First-principles data

Compound, Space group, System, Theory, Remark, top zone-centre optical mode [cm-1]
PtPd2, "P-3m1, No. 164", "+3% biaxial strain in the (0001) plane, other dimensions held", PBEsol, without LO-TO splitting, 184
Nb5Ga, "P2/m, No. 10", +0.75% uniaxial strain along [100], r2SCAN, without LO-TO splitting, 239